First-principles data

r2SCAN on HSE06 geometries run on gallium nitride, boron dopant on a gallium site neighboring the nitrogen self-interstitial (B_Ga–N_i), charge +2, spin 1/2, about Cs symmetry, nucleus: Ga with 4 N at 1.93 to 1.95 Å, 4.98 Å from the atom with the most spin (remark: the isotropic part lacks core polarization; in a test radical the isotropic part was over 25% off the all-electron value) finished: ⁶⁹Ga isotropic hyperfine coupling = 7.82 MHz, axial hyperfine coupling constant b of ⁶⁹Ga (with A∥ = a + 2b) = 0.68 MHz